DFT results

With DFT (PBE), we obtain for a sheet of MoW2S3Se3 (remark: doubtful) an electron affinity (EA) of 3.7 eV.

Calculations on a (110) slab of zinc-blende GaP (13.5 Å thin film) with DFT (PBEsol) yield a surface energy per unit area of 0.9 J/m^2. As measured, it has a surface energy of 1.5 J/m² (single crystal, (110) face, indentation bend fracture).